{"formula": "tetragonal PdNi4La2Si3", "sg": "P-4m2", "xc": "r²SCAN", "electronic DOS in a window of about ±0.2 eV centered on the Fermi energy [states/eV per atom]": 0.701}
{"formula": "trigonal ReLi2Cl6", "sg": "P-31m", "xc": "HSE", "remark": "not the ground state", "computed electronic band gap [eV]": 2.84}
{"formula": "TlCdCrBr6", "sg": "P312", "case": "on the lattice of TlCdCrCl6", "xc": "sX-LDA", "computed electronic band gap [eV]": 1.24}
{"formula": "orthorhombic CoV11", "sg": "Immm", "case": "ε_[001] = -2.4%, uniaxial", "xc": "GGA-PBEsol", "mean atomic volume [A^3/atom]": 12.5}
{"formula": "orthorhombic AlIr5Nb2", "sg": "Pmmm", "xc": "PET-OMat-S (machine-learned potential)", "min. optical phonon freq. at Γ (imag. as negative) [1/cm]": 33.52}
{"formula": "MnPtSe4", "sg": "C2/m", "xc": "GGA-PBEsol", "maximum local spin moment [μB]": 2.968}
{"formula": "tetragonal AlPd3Mn2", "sg": "P4mm", "case": "AFM, alternating (101) planes", "xc": "GGA-PBEsol", "net magnetization [μ_B/atom]": 0.00}
{"formula": "tetragonal NiSr2O3F", "sg": "P4/nmm", "xc": "HSE", "net magnetization [μ_B/atom]": 0.14}
{"formula": "tetragonal Li8AuCu", "sg": "I41/a", "case": "-0.5% isotropic strain within the (001) plane", "xc": "HSE12s", "electronic DOS in a window of about ±0.4 eV centered on the Fermi energy [states/eV per atom]": 0.334}
{"formula": "ScGaGe", "sg": "Cmcm", "xc": "r²SCAN", "theoretical density [g/cm^3]": 5.731, "mean distance to the closest neighbouring atom [Å]": 2.743, "unit-cell edge length a [Å]": 3.932, "b lattice parameter [Å]": 10.02, "length of lattice vector c [Å]": 5.511, "mean bond length between the Ga site and its 12 nearest neighbours [Å]": 2.945}
{"formula": "cubic PbEr3B", "sg": "Pm-3m", "xc": "GGA-PBEsol", "theoretical density [g/cm^3]": 9.791, "mean distance to the closest neighbouring atom [Å]": 2.686, "unit-cell edge length a [Å]": 4.961, "mean bond length between the Er site and its 2 nearest neighbours [Å]": 2.480}
{"formula": "rhombohedral Al2LuLaO6", "sg": "R32", "xc": "SevenNet-l3i5 (machine-learned potential)", "mean atomic volume [A^3/atom]": 10.6}